Crystal, Symmetry, Case, Theory, Density of states within about 0.4 eV of the Fermi level [states/eV per atom]
Bi1 C2 Ge1 Hf4, "P-6m2, hexagonal", "neutral V_C defect, 32-atom simulation cell", hybrid DFT (HSE06), 0.385